Crystal; System; Method; Si-Sb bond distance (bond to the leaving group) [Å]; Imaginary frequency magnitude [cm^-1]; Si···O distance for the bond being formed [Å]; Angle between the forming bond and the leaving-group bond [°]
first transition state in the aqueous oxidation of the Si-Sb bond of Si(OH)3-SbH2 (a cluster model of antimony-doped silicon) by HO2⁻; "3 further explicit waters, etchant at 1 mol/L, multistep oxidation; at this point: Si-O forms"; B3LYP-D4/C-PCM; 2.593; 114; 2.335; 78